Calculated properties

r2SCAN meta-GGA gives the (210) surface of Sc4Nb4F27 (P-1) a surface energy γ of 0.54 J m⁻². r2SCAN+rVV10 predicts that the (101) surface of Cs2Cd6S7 (P42nm) has a surface energy γ of 0.56 J m⁻². r2SCAN meta-GGA gives the (110) face of tellurium(IV) oxide (TeO$_{2}$) (P2$_{1}$/c) a surface energy γ of 0.37 J m⁻². r2SCAN meta-GGA gives the (001) surface of Ca4Sc2Ir3O4 (I4/mmm) a surface energy γ of 0.74 J m⁻².